Computed values

Within HSE06-D3(BJ)//r2SCAN+rVV10, the etch step F2(g) → F (on a further Ge and a further Si) + F (on the site's own Si), with the surface's Ge-Si parted (the first reaction of F2 near the Si-Ge dimer bond of (*Ge)2(*GeF)SiF) on Si0.5Ge0.5(100)-(2×1), with one F on each dimer atom (near the site: one Ge atom starts bonded to F at 1.74, Si at 2.40, Si at 2.41, Si at 2.46 Å, 1.22 nm² cell) (remark: r2SCAN+rVV10 missed its lab check on barriers; another bond may react more easily; one random arrangement of the alloy; the saddle may be that of another motion) is found to have an activation barrier relative to the adsorbed state of -0.02 eV, a relative energy of the transition state, with the separated reactants as zero of -0.02 eV, an Ea,rev of 6.59 eV and an overall barrier (largest rise from any state to a later one) of 0.00 eV. The reaction W(CO)6 → W(CO)5* + CO (neutral ligand's displacement) on hydroxylated α-Al2O3(0001), with 15.3 bridging OH per nm² (1.37 nm² cell) was studied in ωB97M-V//r2SCAN+rVV10 (remark: not checked against measurements; a lower path may exist), where its activation barrier relative to the adsorbed state equals 1.56 eV, its ΔE‡ measured from the infinitely separated reactants equals 1.08 eV, its reverse barrier from the adsorbed products equals 0.81 eV and its overall energy barrier including desorption (largest rise from any state to a later one) equals 1.56 eV.